Calculated properties

According to LDA (VWN), W2VN3 (Pmn21) has a near-Fermi-level density of states (DOS, window half-width ≈ 0.4 eV) of 0.513 states/eV per atom.